DFT results

When C2H4 adsorbed on silicon (100)-(2×1) terminated with one H per dimer atom (undissociated, 0.85 molecules/nm²) is calculated with r2SCAN+rVV10 (remark: at best metastable, as a reacted form is lower in r2SCAN+rVV10), the shortest non-bonded adsorbate C to surface H distance is 3.05 Å, the largest C-H bond length change, adsorbed minus free molecule is 0.002 Å and the maximum change in C–C bond length upon adsorption is -0.001 Å.